HSE06 (partly with r²SCAN force constants) + T-matrix gives substitutional chlorine on the oxygen site (Cl_O) in α-Al2O3 (in the q = +1 charge state) (remark: not checked against measurements; the defect's scattering is probably a little low; a charged defect's resonance can depend on the cell's size) a lowest phonon resonance frequency (sharp or broad resonance) in the scattering phase shifts of 6.0 THz.